r²SCAN+rVV10 and r²SCAN gives Cu2CdSiTe2Se2 (Fmm2) (remark: signs depend on the cell's orientation) a piezoelectric stress constant (e15) of -0.14 C m⁻², a piezoelectric stress constant (e24) of 0.14 C m⁻², a piezoelectric stress constant (e31) of -0.03 C m⁻², a piezoelectric stress constant (e32) of -0.01 C m⁻² and a piezoelectric stress constant (e33) of 0.07 C m⁻².
r²SCAN+U gives PdCrSbO6 (P4_2nm) (at 300 K) a 50% thermal conductivity accumulation frequency at 100 nm grain size of 123 1/cm and a 90% thermal conductivity accumulation frequency at 100 nm grain size of 264 1/cm.